[HISS] Au4Al3 in I4/mmm, tetragonal: near-Fermi-level density of states (DOS, window half-width ≈ 0.2 eV) = 0.092 states/eV per atom
[HSE06] hexagonal VSi2, [11-20], [1-100] shear strain component = +2.25%: near-Fermi-level density of states (DOS, window half-width ≈ 0.2 eV) = 0.371 states/eV per atom, ΔE vs. the undeformed cell = 3.452 meV atom⁻¹, tangential stress = 3.978 GPa
[r²SCAN-L] Mo3Cu2Al in P4/mmm: near-Fermi-level density of states (DOS, window half-width ≈ 0.2 eV) = 0.585 states/eV per atom
[WC] CoPd2In2 in P3m1, trigonal: near-Fermi-level density of states (DOS, window half-width ≈ 0.2 eV) = 0.854 states/eV per atom, spin polarisation near the Fermi level = -46.02 %, maximum atom-resolved spin moment = 1.294 μB
[SCAN] ZrAl2Si in Cmcm, orthorhombic: near-Fermi-level density of states (DOS, window half-width ≈ 0.2 eV) = 0.269 states/eV per atom
[r²SCAN] Cd3Sn in Pm-3m, cubic (remark: doubtful): near-Fermi-level density of states (DOS, window half-width ≈ 0.2 eV) = 0.435 states/eV per atom, ⟨vF⟩ = 12.13 10⁵ m/s
[r²SCAN] ordered Mg0.5Zn0.5Cu in Fm-3m, cubic: near-Fermi-level density of states (DOS, window half-width ≈ 0.2 eV) = 0.252 states/eV per atom, ⟨vF⟩ = 12.74 10⁵ m/s
[MVS] ThSi2-type YSi2 in I41/amd, tetragonal, uniaxial strain ∥ [100]: -1.5%: near-Fermi-level density of states (DOS, window half-width ≈ 0.2 eV) = 0.361 states/eV per atom